DFT (r2SCAN) run on a-InGaZnO (In:Ga:Zn = 1:2:1), O atom (neighbours Ga at 1.88 Å (which has 4 O), Zn at 1.92 Å (4 O), Zn at 1.95 Å (4 O)), quenched structure 4, no defects (remark: not checked against measurements; a learned potential made the glass) finished: initial-state O 1s core-level shift (CLS) from the mean O binding energy in the defect-free film = -0.25 eV
DFT (r2SCAN) run on a-In-Ga-O (cation ratio In:Ga = 1:2), O atom (bonded to 2 In and 2 Ga; 3.31 Å from the defect) at interstitial H (charge -1; as a hydroxyl; nearest metals Ga at 2.3 Å, Ga at 2.5 Å, In at 2.7 Å, Ga at 2.9 Å and In at 3.1 Å) (remark: not checked against measurements; a learned potential made the glass; metals trap two of the electrons, and in HSE06 such forms are almost never as stable as charge +1; without the cell's charged background, about 0.2 eV higher per unit of positive charge; with the core hole its sign may differ) finished: initial-state O 1s core-level shift (CLS) from the mean O binding energy in the defect-free film = -0.14 eV, initial-state O 1s core-level binding energy shift relative to the same atom in the defect-free structure = -0.30 eV
DFT (r2SCAN) run on a-In-Ga-O (cation ratio In:Ga = 1:1), O atom (bonded to 3 Ga; 3.58 Å from the defect) at interstitial H (charge +1; as a hydroxyl; nearest metals In at 2.7 Å, In at 2.7 Å, Ga at 2.8 Å, In at 2.8 Å and In at 2.9 Å) (remark: not checked against measurements; a learned potential made the glass; includes a lasting rearrangement of the glass; without the cell's charged background, about 0.2 eV higher per unit of positive charge; with the core hole its sign may differ) finished: initial-state O 1s core-level shift (CLS) from the mean O binding energy in the defect-free film = 0.02 eV, initial-state O 1s core-level binding energy shift relative to the same atom in the defect-free structure = -0.13 eV
DFT (r2SCAN) run on In2O3 in the amorphous phase, O atom (bonded to 3 In; 2.73 Å from the defect) at interstitial H (charge -1; as H on metal; nearest metals In at 1.8 Å, In at 2.0 Å, In at 3.1 Å, In at 3.4 Å and In at 3.4 Å) (remark: not checked against measurements; a learned potential made the glass; usually not the lowest form at this charge; includes a lasting rearrangement of the glass; without the cell's charged background, about 0.2 eV higher per unit of positive charge; with the core hole its sign may differ) finished: initial-state O 1s core-level shift (CLS) from the mean O binding energy in the defect-free film = -0.17 eV, initial-state O 1s core-level binding energy shift relative to the same atom in the defect-free structure = -0.12 eV
DFT (r2SCAN) run on low-density amorphous InGaZnO4 (5.53 g/cm³), O atom (bonded to 1 In and 2 Ga; 2.98 Å from the defect) at interstitial H (charge -1; as H on metal; nearest metals In at 1.7 Å, Zn at 2.7 Å, In at 2.7 Å, Zn at 3.9 Å and Ga at 3.9 Å) (remark: not checked against measurements; a learned potential made the glass; usually not the lowest form at this charge; includes a lasting rearrangement of the glass; without the cell's charged background, about 0.2 eV higher per unit of positive charge; with the core hole its sign may differ) finished: initial-state O 1s core-level shift (CLS) from the mean O binding energy in the defect-free film = -0.01 eV, initial-state O 1s core-level binding energy shift relative to the same atom in the defect-free structure = -0.28 eV
DFT (r2SCAN) run on amorphous In-Ga-Zn oxide (In:Ga:Zn = 3:1:1), O atom (bonded to 3 In; 3.30 Å from the defect) at interstitial H (charge -1; as a hydroxyl; nearest metals In at 2.7 Å, In at 2.8 Å, In at 2.9 Å, Ga at 2.9 Å and Zn at 3.1 Å) (remark: not checked against measurements; a learned potential made the glass; it may ionize in a larger cell; metals trap two of the electrons, and in HSE06 such forms are almost never as stable as charge +1; includes a lasting rearrangement of the glass; without the cell's charged background, about 0.2 eV higher per unit of positive charge; with the core hole its sign may differ) finished: initial-state O 1s core-level shift (CLS) from the mean O binding energy in the defect-free film = -0.56 eV, initial-state O 1s core-level binding energy shift relative to the same atom in the defect-free structure = -0.49 eV
DFT (r2SCAN) run on a-In-Zn-O (cation ratio In:Zn = 1:3), O atom (bonded to 2 In and 2 Zn; 3.20 Å from the defect) at an O vacancy (charge +2; the missing O was bonded to 2 In and 1 Zn; nearest metals In at 2.3 Å, Zn at 2.3 Å, In at 2.7 Å, Zn at 2.8 Å and Zn at 2.9 Å) (remark: not checked against measurements; a learned potential made the glass; without the cell's charged background, about 0.2 eV higher per unit of positive charge; with the core hole its sign may differ) finished: initial-state O 1s core-level shift (CLS) from the mean O binding energy in the defect-free film = 0.44 eV, initial-state O 1s core-level binding energy shift relative to the same atom in the defect-free structure = 0.33 eV
DFT (r2SCAN) run on a-InGaZnO (In:Ga:Zn = 2:1:3), O atom (of a hydroxyl; neighbours Zn at 1.98 Å (which has 4 O), Zn at 2.00 Å (4 O), Zn at 2.09 Å (4 O); H at 1.022 Å; 1.02 Å from the defect) at interstitial H (charge +1; as a hydroxyl; nearest metals Zn at 2.3 Å, Zn at 2.3 Å, Zn at 2.7 Å, Zn at 2.7 Å and Ga at 2.8 Å) (remark: not checked against measurements; a learned potential made the glass; without the cell's charged background, about 0.2 eV higher per unit of positive charge; with the core hole its sign may differ) finished: initial-state O 1s core-level shift (CLS) from the mean O binding energy in the defect-free film = 0.38 eV, initial-state O 1s core-level binding energy shift relative to the same atom in the defect-free structure = 1.40 eV
DFT (r2SCAN) run on a-In-Ga-O (cation ratio In:Ga = 1:5), O atom (bonded to 3 Ga; 3.72 Å from the defect) at interstitial H (charge +1; as a hydroxyl; nearest metals In at 2.4 Å, Ga at 2.5 Å, In at 2.6 Å, Ga at 3.0 Å and Ga at 3.4 Å) (remark: not checked against measurements; a learned potential made the glass; without the cell's charged background, about 0.2 eV higher per unit of positive charge; with the core hole its sign may differ) finished: initial-state O 1s core-level shift (CLS) from the mean O binding energy in the defect-free film = -0.33 eV, initial-state O 1s core-level binding energy shift relative to the same atom in the defect-free structure = 0.27 eV
DFT (r2SCAN) run on a-InGaZnO (In:Ga:Zn = 10:1:1), O atom (bonded to 2 In, 1 Ga and 1 Zn; 3.91 Å from the defect) at interstitial H (charge +1; as a hydroxyl; nearest metals In at 2.5 Å, In at 2.7 Å, Ga at 2.7 Å, In at 2.8 Å and In at 2.9 Å) (remark: not checked against measurements; a learned potential made the glass; includes a lasting rearrangement of the glass; without the cell's charged background, about 0.2 eV higher per unit of positive charge; with the core hole its sign may differ) finished: initial-state O 1s core-level shift (CLS) from the mean O binding energy in the defect-free film = 0.33 eV, initial-state O 1s core-level binding energy shift relative to the same atom in the defect-free structure = 0.08 eV
DFT (r2SCAN) run on a-In-Ga-O (cation ratio In:Ga = 2:1), O atom (bonded to 3 In and 1 Ga; to 3 In without the defect; 2.58 Å from the defect) at interstitial H (charge -1; as H on metal; nearest metals In at 1.8 Å, In at 2.2 Å, Ga at 2.3 Å, In at 2.6 Å and Ga at 3.5 Å) (remark: not checked against measurements; a learned potential made the glass; usually not the lowest form at this charge; without the cell's charged background, about 0.2 eV higher per unit of positive charge; with the core hole its sign may differ) finished: initial-state O 1s core-level shift (CLS) from the mean O binding energy in the defect-free film = -0.04 eV, initial-state O 1s core-level binding energy shift relative to the same atom in the defect-free structure = 0.00 eV
DFT (r2SCAN) run on amorphous In-Ga-Zn oxide (In:Ga:Zn = 4:1:1), O atom (bonded to 3 In and 1 Ga; 3.52 Å from the defect) at interstitial H (charge -1; as H on metal; nearest metals In at 1.9 Å, In at 2.2 Å, In at 2.5 Å, In at 2.6 Å and Zn at 3.2 Å) (remark: not checked against measurements; a learned potential made the glass; usually not the lowest form at this charge; includes a lasting rearrangement of the glass; without the cell's charged background, about 0.2 eV higher per unit of positive charge; with the core hole its sign may differ) finished: initial-state O 1s core-level shift (CLS) from the mean O binding energy in the defect-free film = 0.77 eV, initial-state O 1s core-level binding energy shift relative to the same atom in the defect-free structure = 0.18 eV
DFT (r2SCAN) run on a-InGaZnO (In:Ga:Zn = 1:3:6), O atom (bonded to 1 Ga and 3 Zn; 3.55 Å from the defect) at an O vacancy (charge +2; the missing O was bonded to 1 In and 3 Zn; nearest metals Zn at 2.2 Å, In at 2.4 Å, Zn at 2.8 Å, Ga at 3.0 Å and Zn at 3.0 Å) (remark: not checked against measurements; a learned potential made the glass; without the cell's charged background, about 0.2 eV higher per unit of positive charge; with the core hole its sign may differ) finished: initial-state O 1s core-level shift (CLS) from the mean O binding energy in the defect-free film = 0.58 eV, initial-state O 1s core-level binding energy shift relative to the same atom in the defect-free structure = 0.34 eV
DFT (r2SCAN) run on amorphous In-Ga oxide (In:Ga = 3:1), O atom (bonded to 4 In; 2.97 Å from the defect) at an O vacancy (charge 0; the missing O was bonded to 1 In and 2 Ga; nearest metals Ga at 2.0 Å, In at 2.0 Å, Ga at 2.7 Å, Ga at 3.2 Å and In at 3.5 Å) (remark: not checked against measurements; a learned potential made the glass; with the core hole its sign may differ) finished: initial-state O 1s core-level shift (CLS) from the mean O binding energy in the defect-free film = 0.04 eV, initial-state O 1s core-level binding energy shift relative to the same atom in the defect-free structure = 0.13 eV
DFT (r2SCAN) run on a-In-Zn-O (cation ratio In:Zn = 2:1), O atom (bonded to 3 In and 1 Zn; 2.65 Å from the defect) at interstitial H (charge -1; as a hydroxyl; nearest metals Zn at 2.6 Å, In at 2.7 Å, In at 2.8 Å, Zn at 2.9 Å and In at 3.1 Å) (remark: not checked against measurements; a learned potential made the glass; it may ionize in a larger cell; metals trap two of the electrons, and in HSE06 such forms are almost never as stable as charge +1; without the cell's charged background, about 0.2 eV higher per unit of positive charge; with the core hole its sign may differ) finished: initial-state O 1s core-level shift (CLS) from the mean O binding energy in the defect-free film = -0.18 eV, initial-state O 1s core-level binding energy shift relative to the same atom in the defect-free structure = -0.09 eV
DFT (r2SCAN) run on a-InGaZnO (In:Ga:Zn = 1:3:2), O atom (bonded to 2 Ga and 1 Zn; 2.95 Å from the defect) at an O vacancy holding two H (charge 0; as two H on metals; the missing O was bonded to 2 Ga and 1 Zn; nearest metals Ga at 1.9 Å, Ga at 2.0 Å, Zn at 2.2 Å, Ga at 3.1 Å and Ga at 3.2 Å) (remark: not checked against measurements; a learned potential made the glass; with the core hole its sign may differ) finished: initial-state O 1s core-level shift (CLS) from the mean O binding energy in the defect-free film = 0.33 eV, initial-state O 1s core-level binding energy shift relative to the same atom in the defect-free structure = 0.05 eV